Simulation summary

We ran a collision-limit estimate on ωB97M-V//PBE0-D3(BJ) with Lindemann falloff on the gas-phase reaction Al(N(CH3)2)Cl2 → Al(CH3NCH2)Cl2 + H (remark: not checked against measurements) and found that its log10 of an upper bound on the rate constant in s⁻¹ (300 °C, in 100 Pa of N2) is -16.9. We ran a collision-limit estimate on ωB97M(2)//PBE0-D3(BJ) with Lindemann falloff on the gas-phase reaction IrF3 → IrF2 + F (remark: not checked against measurements) and found that its log10 of an upper bound on the rate constant in s⁻¹ (300 °C, in 100 Pa of N2) is -14.6. When the gas-phase reaction Ni(CH2CHCH2)Cp → NiHCp + CH2CCH2 is calculated with transition-state theory on CCSD(T)//PBE0-D3(BJ) with Lindemann falloff (remark: the same calculation in ωB97M-V missed its lab check on main-group rates; the saddle lies below the separated products; a large T1 diagnostic; the program warned about an electronic state; a bond opens before this saddle, over an unknown barrier; the products need a change of spin), the log10 of an upper bound on the rate constant in s⁻¹ (300 °C, in 100 Pa of N2) is -10.4. We ran a collision-limit estimate on ωB97M-V//PBE0-D3(BJ) with Lindemann falloff on the gas-phase reaction Al(hfac)(CH3)2 → Al(hfac)(CH3) + CH3 (hfac: hexafluoroacetylacetonate) (remark: not checked against measurements) and found that its log10 of an upper bound on the rate constant in s⁻¹ (300 °C, in 100 Pa of N2) is -5.3. When the gas-phase reaction Co(iPr-amd)2 → Co(iPr-amd) + iPr-amd (iPr-amd: N,N'-diisopropylacetamidinate) is calculated with a collision-limit estimate on PBE0-D3(BJ) with Lindemann falloff (remark: not checked against measurements), the log10 of an upper bound on the rate constant in s⁻¹ (300 °C, in 100 Pa of N2) is -16.7. When the gas-phase reaction SiCl3OH → SiCl2OH + Cl is calculated with a collision-limit estimate on PBE0-D3(BJ) with Lindemann falloff (remark: not checked against measurements), the log10 of an upper bound on the rate constant in s⁻¹ (300 °C, in 100 Pa of N2) is -24.1. We ran a collision-limit estimate on CCSD(T)//PBE0-D3(BJ) with Lindemann falloff on the gas-phase reaction CH2CHNCH2 → CH2CH + CH2N (remark: not checked against measurements) and found that its log10 of an upper bound on the rate constant in s⁻¹ (300 °C, in 100 Pa of N2) is -14.4. We ran a collision-limit estimate on r2SCAN-D4//PBE0-D3(BJ) with Lindemann falloff on the gas-phase reaction Al(EtCp)I2 → AlI2 + EtCp (remark: not checked against measurements) and found that its log10 of an upper bound on the rate constant in s⁻¹ (300 °C, in 100 Pa of N2) is -6.7. We ran a collision-limit estimate on ωB97M(2)//PBE0-D3(BJ) with Lindemann falloff on the gas-phase reaction SiH3CH2CHCH2 → SiH3CHCHCH2 + H (remark: not checked against measurements) and found that its log10 of an upper bound on the rate constant in s⁻¹ (300 °C, in 100 Pa of N2) is -16.2. We ran a collision-limit estimate on ωB97M(2)//PBE0-D3(BJ) with Lindemann falloff on the gas-phase reaction [CH3][N]1[SiH]2[N]([CH3])[C]12[CH3] → [CH3][N]1[Si]2[N]([CH3])[C]12[CH3] + H (remark: not checked against measurements) and found that its log10 of an upper bound on the rate constant in s⁻¹ (300 °C, in 100 Pa of N2) is -11.4. When the gas-phase reaction Nb((CH3)3CN)(N(CH3)2)3 → Nb(CH3C(CH3)N)(N(CH3)2)3 + CH3 is calculated with a collision-limit estimate on r2SCAN-D4//PBE0-D3(BJ) with Lindemann falloff (remark: not checked against measurements), the log10 of an upper bound on the rate constant in s⁻¹ (300 °C, in 100 Pa of N2) is -2.9. We ran a collision-limit estimate on CCSD(T)//PBE0-D3(BJ) with Lindemann falloff on the gas-phase reaction Al(CH3CH(CH2)CH3)2(N(CH3)2) → Al(CH3CH(CH2)CH3)2 + N(CH3)2 (remark: not checked against measurements) and found that its log10 of an upper bound on the rate constant in s⁻¹ (300 °C, in 100 Pa of N2) is -16.7. When the gas-phase reaction RuCp2 → Ru(cyclo[CCHCHCHCH])Cp + H is calculated with a collision-limit estimate on CCSD(T)//PBE0-D3(BJ) with Lindemann falloff (remark: not checked against measurements), the log10 of an upper bound on the rate constant in s⁻¹ (300 °C, in 100 Pa of N2) is -25.5. We ran a collision-limit estimate on ωB97M-V//PBE0-D3(BJ) with Lindemann falloff on the gas-phase reaction W(CH3)6 → W(CH3)5 + CH3 (remark: not checked against measurements) and found that its log10 of an upper bound on the rate constant in s⁻¹ (300 °C, in 100 Pa of N2) is 5.5. We ran a collision-limit estimate on CCSD(T)//PBE0-D3(BJ) with Lindemann falloff on the gas-phase reaction Al(CH3CH(CH2)CH3)F2 → AlF2 + CH3CH(CH2)CH3 (remark: not checked against measurements) and found that its log10 of an upper bound on the rate constant in s⁻¹ (300 °C, in 100 Pa of N2) is -11.1. When the gas-phase reaction HfCp2Cl2 → HfCpCl2 + Cp is calculated with a collision-limit estimate on ωB97M-V//PBE0-D3(BJ) with Lindemann falloff (remark: not checked against measurements), the log10 of an upper bound on the rate constant in s⁻¹ (300 °C, in 100 Pa of N2) is -14.3. When the gas-phase reaction SiH3N(C(CH3)(NCH3))(CH3) → SiH3NC(CH3)(NCH3) + CH3 is calculated with a collision-limit estimate on ωB97M-V//PBE0-D3(BJ) with Lindemann falloff (remark: not checked against measurements; a species has a lower, rearranged form), the log10 of an upper bound on the rate constant in s⁻¹ (300 °C, in 100 Pa of N2) is -12.3. We ran a collision-limit estimate on ωB97M-V//PBE0-D3(BJ) with Lindemann falloff on the gas-phase reaction Ni(EtCp)2 → Ni(EtCp) + EtCp (remark: not checked against measurements) and found that its log10 of an upper bound on the rate constant in s⁻¹ (300 °C, in 100 Pa of N2) is -10.1. We ran a collision-limit estimate on ωB97M(2)//PBE0-D3(BJ) with Lindemann falloff on the gas-phase reaction TaCp(CO)4 → Ta(CO)4 + Cp (remark: not checked against measurements) and found that its log10 of an upper bound on the rate constant in s⁻¹ (300 °C, in 100 Pa of N2) is -30.0. We ran a collision-limit estimate on ωB97M-V//PBE0-D3(BJ) with Lindemann falloff on the gas-phase reaction Ir(EtCp)(CO)2 → Ir(CO)2 + EtCp (remark: not checked against measurements; spin-orbit coupling is treated only roughly) and found that its log10 of an upper bound on the rate constant in s⁻¹ (300 °C, in 100 Pa of N2) is -15.1. We ran a collision-limit estimate on PBE0-D3(BJ) with Lindemann falloff on the gas-phase reaction CF2CCHCCF → CFCCHCCF + F (remark: not checked against measurements) and found that its log10 of an upper bound on the rate constant in s⁻¹ (300 °C, in 100 Pa of N2) is -23.1. We ran transition-state theory on ωB97M-V//PBE0-D3(BJ) with Lindemann falloff on the gas-phase reaction Zn(C2H5)(acac) → Zn(C2H5)(CH3) + CH3C(O)CHCO (acac: acetylacetonate) (remark: this method missed its lab check on main-group rates; a bond opens before this saddle, over an unknown barrier) and found that its log10 of an upper bound on the rate constant in s⁻¹ (300 °C, in 100 Pa of N2) is -8.7. When the gas-phase reaction CH3C(O)CHCCH2 → CH2CCHCO + CH3 is calculated with a collision-limit estimate on ωB97M(2)//PBE0-D3(BJ) with Lindemann falloff (remark: not checked against measurements), the log10 of an upper bound on the rate constant in s⁻¹ (300 °C, in 100 Pa of N2) is -14.2. When the gas-phase reaction AlH(CH3)Cl → Al(CH3)Cl + H is calculated with a collision-limit estimate on ωB97M-V//PBE0-D3(BJ) with Lindemann falloff (remark: not checked against measurements), the log10 of an upper bound on the rate constant in s⁻¹ (300 °C, in 100 Pa of N2) is -16.3. When the gas-phase reaction Si(CH3)3(OC(CF3)(CHC(CF3)(O))) → Si(CH3)2(OC(CF3)(CHC(CF3)(O))) + CH3 is calculated with a collision-limit estimate on ωB97M(2)//PBE0-D3(BJ) with Lindemann falloff (remark: not checked against measurements), the log10 of an upper bound on the rate constant in s⁻¹ (300 °C, in 100 Pa of N2) is 3.0. We ran a collision-limit estimate on PBE0-D3(BJ) with Lindemann falloff on the gas-phase reaction Ru(EtCp)(dmpd) → Ru(cyclo[C(CH2)CHCHCHCH])(dmpd) + CH3 (dmpd: 2,4-dimethylpentadienyl) (remark: not checked against measurements) and found that its log10 of an upper bound on the rate constant in s⁻¹ (300 °C, in 100 Pa of N2) is -10.5. When the gas-phase reaction MoCp(CO)2(NO) → MoCp(CO)(NO) + CO is calculated with a collision-limit estimate on PBE0-D3(BJ) with Lindemann falloff (remark: not checked against measurements; a ground state's spin is unsure), the log10 of an upper bound on the rate constant in s⁻¹ (300 °C, in 100 Pa of N2) is -2.7. We ran a collision-limit estimate on r2SCAN-D4//PBE0-D3(BJ) with Lindemann falloff on the gas-phase reaction Ir(EtCp)(CO)2 → Ir(EtCp)(CO) + CO (remark: not checked against measurements; a ground state's spin is unsure; the products need a change of spin) and found that its log10 of an upper bound on the rate constant in s⁻¹ (300 °C, in 100 Pa of N2) is -8.2. We ran a collision-limit estimate on CCSD(T)//PBE0-D3(BJ) with Lindemann falloff on the gas-phase reaction Co(CH2CHCH2)(CO)3 → Co(CH2CHCH2)(CO)2 + CO (remark: not checked against measurements; a large T1 diagnostic) and found that its log10 of an upper bound on the rate constant in s⁻¹ (300 °C, in 100 Pa of N2) is 5.7. When the gas-phase reaction Al(CH3CH(CH2)CH3)2(CH3) → Al(CH3CH(CH2)CH3)(CH3CHCH2)(CH3) + CH3 is calculated with a collision-limit estimate on ωB97M-V//PBE0-D3(BJ) with Lindemann falloff (remark: not checked against measurements), the log10 of an upper bound on the rate constant in s⁻¹ (300 °C, in 100 Pa of N2) is -10.2. When the gas-phase reaction Rh(MeCp)(chd) → Rh(chd) + MeCp (chd: 1,3-cyclohexadiene) is calculated with a collision-limit estimate on r2SCAN-D4//PBE0-D3(BJ) with Lindemann falloff (remark: not checked against measurements; a structure keeps a stray imaginary mode), the log10 of an upper bound on the rate constant in s⁻¹ (300 °C, in 100 Pa of N2) is -18.4. We ran a collision-limit estimate on CCSD(T)//PBE0-D3(BJ) with Lindemann falloff on the gas-phase reaction MoOBr3 → MoOBr2 + Br (remark: not checked against measurements) and found that its log10 of an upper bound on the rate constant in s⁻¹ (300 °C, in 100 Pa of N2) is -8.6.